Simulation summary

amorphous In-Zn-O with In:Zn = 1:3, In atom (bonded to 5 O; to 6 O without the defect; 2.65 Å from the defect) at an O vacancy (charge +2; the missing O was bonded to 1 In and 3 Zn; nearest metals Zn at 2.2 Å, Zn at 2.4 Å, Zn at 2.4 Å, In at 2.6 Å and Zn at 3.1 Å)
functional: r2SCAN meta-GGA
remark: such values missed their lab check, which had only other elements; a learned potential made the glass
¹¹⁵In quadrupole coupling C_Q (eQV_zz/h): 140 MHz
quadrupolar asymmetry parameter η_Q: 0.09

amorphous InGaZnO4 (cooled at 3 K/ps), In atom (bonded to 5 O; 2.62 Å from the defect) (the higher in coupling of 2 such) at interstitial H (charge +1; as a hydroxyl; nearest metals In at 2.6 Å, In at 2.6 Å, In at 2.6 Å, Zn at 2.7 Å and Zn at 3.0 Å)
functional: r2SCAN meta-GGA
remark: such values missed their lab check, which had only other elements; a learned potential made the glass
¹¹⁵In quadrupole coupling C_Q (eQV_zz/h): -210 MHz
quadrupolar asymmetry parameter η_Q: 0.69

amorphous In-Zn-O with In:Zn = 1:2, In atom (bonded to 5 O; 3.96 Å from the defect) at an O vacancy with one H 2.4 Å away (charge -1; as H on metal; the missing O was bonded to 2 In and 2 Zn; the metals nearest to the vacant site are In at 1.8 Å, Zn at 2.2 Å, In at 2.4 Å, Zn at 2.4 Å and Zn at 3.5 Å)
functional: r2SCAN meta-GGA
remark: such values missed their lab check, which had only other elements; a learned potential made the glass; it may ionize in a larger cell; metals trap two of the electrons, and in HSE06 such forms are almost never as stable as charge +1
¹¹⁵In quadrupole coupling C_Q (eQV_zz/h): 282 MHz
quadrupolar asymmetry parameter η_Q: 0.21

amorphous multicomponent oxide with In, Ga and Zn cations in a mole ratio of 3:1:1, In atom (bonded to 6 O; 2.45 Å from the defect) at interstitial H (charge +1; as a hydroxyl; nearest metals Zn at 2.2 Å, In at 2.4 Å, In at 2.6 Å, Ga at 2.6 Å and In at 2.9 Å)
functional: r2SCAN meta-GGA
remark: such values missed their lab check, which had only other elements; a learned potential made the glass
¹¹⁵In quadrupole coupling C_Q (eQV_zz/h): 166 MHz
quadrupolar asymmetry parameter η_Q: 0.62

amorphous In-Ga-Zn oxide (In:Ga:Zn = 5:1:6), In atom (bonded to 6 O at 2.09 to 2.40 Å), defect-free, quenched sample 7
functional: r2SCAN meta-GGA
remark: such values missed their lab check, which had only other elements; a learned potential made the glass
¹¹⁵In quadrupole coupling C_Q (eQV_zz/h): -113 MHz
quadrupolar asymmetry parameter η_Q: 0.44

amorphous In-Zn-O with In:Zn = 2:1, In atom (bonded to 6 O; 3.93 Å from the defect) at interstitial H (charge -1; as H on metal; nearest metals In at 1.8 Å, In at 2.1 Å, In at 2.4 Å, Zn at 3.0 Å and Zn at 3.1 Å)
functional: HSE06 on r2SCAN geometries
remark: such values missed their lab check, which had only other elements; a learned potential made the glass; usually not the lowest form at this charge
¹¹⁵In quadrupole coupling C_Q (eQV_zz/h): 112 MHz

amorphous In-Ga-O with In:Ga = 1:2, In atom (bonded to 6 O at 2.06 to 2.63 Å), quenched sample no. 6, free of defects
functional: HSE06 on r2SCAN geometries
remark: such values missed their lab check, which had only other elements; a learned potential made the glass
¹¹⁵In quadrupole coupling C_Q (eQV_zz/h): -261 MHz

amorphous multicomponent oxide with In, Ga and Zn cations in a mole ratio of 2:3:1, In atom (bonded to 6 O at 2.05 to 2.36 Å), quenched sample no. 7, free of defects
functional: r2SCAN meta-GGA
remark: such values missed their lab check, which had only other elements; a learned potential made the glass
¹¹⁵In quadrupole coupling C_Q (eQV_zz/h): 280 MHz
quadrupolar asymmetry parameter η_Q: 0.86